DFT results

vdW-DF3-opt2 predicts that Ca2Ni3P4 (space group P-4m2) has a near-Fermi-level density of states (DOS, window half-width ≈ 0.4 eV) of 0.494 states/eV per atom.
optB88-vdW predicts that Ca4AuGa3 (space group Pmm2) has a near-Fermi-level density of states (DOS, window half-width ≈ 0.4 eV) of 0.672 states/eV per atom.
r2SCAN+rVV10 gives IrCu2In3 (space group C2/m) a near-Fermi-level density of states (DOS, window half-width ≈ 0.4 eV) of 0.296 states/eV per atom.
r2SCAN+D3(BJ) predicts that the point defect Hf(Ta) in Ta2PdSe6 (space group C2/m) (on 1 of 6 sublattice sites) has a near-Fermi-level density of states (DOS, window half-width ≈ 0.4 eV) of 0.191 states/eV per atom.
HISS predicts that a vanadium-for-Zr substitution in ZrTi2NiSi4 (space group Pm) (on 1 of 4 sublattice sites) (remark: doubtful: the average over energy may be far from the value at the Fermi level itself, and can even change the other way) has a near-Fermi-level density of states (DOS, window half-width ≈ 0.4 eV) of 0.362 states/eV per atom.
optPBE-vdW predicts that the point defect Pt(Fe) in Fe2Co3Ni3 (space group P-1) (on 1 of 8 sublattice sites) has a near-Fermi-level density of states (DOS, window half-width ≈ 0.4 eV) of 1.201 states/eV per atom, a spin polarization near the Fermi level of -48.31 %, a net spin magnetization integrated over the cell of 43.93 μ_B and a largest local magnetic moment (spin contribution) of 2.378 μ_B.
HSE12s+SOC gives the point defect B(P) in orthorhombic WP (on 1 of 16 sublattice sites) a near-Fermi-level density of states (DOS, window half-width ≈ 0.4 eV) of 0.314 states/eV per atom.
r²SCAN predicts that a neutral Lu-on-Fe antisite (12-fold site) in LuFe4B (space group P6/mmm) (36-atom cell) has a near-Fermi-level density of states (DOS, window half-width ≈ 0.4 eV) of 0.519 states/eV per atom, a spin polarization near the Fermi level of -28.20 %, a net spin magnetization integrated over the cell of 47.59 μ_B and a largest local magnetic moment (spin contribution) of 2.766 μ_B.
GGA-PBEsol gives Ca3Mg4Ge4 (space group C2/m) a near-Fermi-level density of states (DOS, window half-width ≈ 0.4 eV) of 0.182 states/eV per atom.
BEEF-vdW predicts that YScRhNi (space group F-43m) has a near-Fermi-level density of states (DOS, window half-width ≈ 0.4 eV) of 0.640 states/eV per atom.
GGA-PBEsol predicts that Sc4SbTe4 (space group C2/m) has a near-Fermi-level density of states (DOS, window half-width ≈ 0.4 eV) of 0.334 states/eV per atom.
r²SCAN gives the point defect C(i)^0 in YCu3O4 (space group Pm-3n) (32-atom supercell) a near-Fermi-level density of states (DOS, window half-width ≈ 0.4 eV) of 0.371 states/eV per atom.
rev-vdW-DF2 gives Ir5Sn7 (space group I4mm) a near-Fermi-level density of states (DOS, window half-width ≈ 0.4 eV) of 0.395 states/eV per atom.
HSE gives the point defect S(O) in Fe3AuO (space group Cmcm) (on 1 of 6 sublattice sites) a near-Fermi-level density of states (DOS, window half-width ≈ 0.4 eV) of 0.238 states/eV per atom, a spin polarization near the Fermi level of -20.97 %, a net spin magnetization integrated over the cell of 62.08 μ_B and a largest local magnetic moment (spin contribution) of 3.490 μ_B.
r2SCAN+rVV10 gives Ni8Si (space group I4/mmm) a near-Fermi-level density of states (DOS, window half-width ≈ 0.4 eV) of 0.960 states/eV per atom, a spin polarization near the Fermi level of -56.19 % and a largest local magnetic moment (spin contribution) of 0.558 μ_B.
r²SCAN gives the point defect Vac(Sr)^0 in Sr2Au6AgZn (space group C2/m) (30-atom supercell) a near-Fermi-level density of states (DOS, window half-width ≈ 0.4 eV) of 0.325 states/eV per atom.
r²SCAN gives the point defect Vac(Ga)^0 (next to 4 Au and 6 Cu) in Au3Cu7Ga4 (space group P-1) (28-atom supercell) a near-Fermi-level density of states (DOS, window half-width ≈ 0.4 eV) of 0.299 states/eV per atom.
HSE predicts that Hf2MnO3 (space group P-62c) has a near-Fermi-level density of states (DOS, window half-width ≈ 0.4 eV) of 0.173 states/eV per atom, a largest local magnetic moment (spin contribution) of 4.164 μ_B and an energy of mixing ΔE_mix (reference states: HfO and MnO, both in space group P-62m) of 23.13 meV per atom.
SOGGA gives the point defect Ag(Mg) in Sr2MgZn (space group Fm-3m) (on 1 of 8 sublattice sites) a near-Fermi-level density of states (DOS, window half-width ≈ 0.4 eV) of 0.806 states/eV per atom.
r2SCAN+SOC gives the point defect Mo(Ta) in a sheet of PtTa2Se6 (on 1 of 6 sublattice sites) a near-Fermi-level density of states (DOS, window half-width ≈ 0.4 eV) of 0.198 states/eV per atom.
r²SCAN gives a neutral Al vacancy in Hf2Ti2Al3 (space group Cmmm) (28-atom cell) a near-Fermi-level density of states (DOS, window half-width ≈ 0.4 eV) of 0.617 states/eV per atom.
r2SCAN+rVV10 predicts that the point defect Vac(Ti)^0 in Ti2Cr2C3N (space group R-3m) (32-atom supercell) has a near-Fermi-level density of states (DOS, window half-width ≈ 0.4 eV) of 0.368 states/eV per atom, a spin polarization near the Fermi level of 38.70 %, a net spin magnetization integrated over the cell of 12.03 μ_B and a largest local magnetic moment (spin contribution) of 1.836 μ_B.
r²SCAN predicts that the point defect Vac(Ti)^0 in TiMo2Pt (space group P4_2/mmc) (32-atom supercell) has a near-Fermi-level density of states (DOS, window half-width ≈ 0.4 eV) of 1.042 states/eV per atom.
r²SCAN predicts that the point defect Mn(Mg) in MgLaPt2Al2 (space group P-3m1) (on 1 of 6 sublattice sites) has a near-Fermi-level density of states (DOS, window half-width ≈ 0.4 eV) of 0.526 states/eV per atom, a spin polarization near the Fermi level of -3.64 %, a net spin magnetization integrated over the cell of 3.619 μ_B and a largest local magnetic moment (spin contribution) of 3.883 μ_B.